Calculated properties

TiNiSi4 [C2/m] was studied in PBEsol, where its density of states within about 0.4 eV of the Fermi level equals 0.347 states/eV per atom.

A lead substitutional on indium (Pb_In) in D019 InTi3 (1-in-6 replacement) was studied in HSE06, where its density of states within about 0.4 eV of the Fermi level equals 0.610 states/eV per atom.

Within rev-vdW-DF2, Ta4GeS7 [R3m] (far pair) is found to have a density of states within about 0.4 eV of the Fermi level of 0.530 states/eV per atom.

Within r2SCAN+D3(BJ)-ATM, Pd4TaMg3 [P4/mmm] is found to have a density of states within about 0.4 eV of the Fermi level of 0.404 states/eV per atom.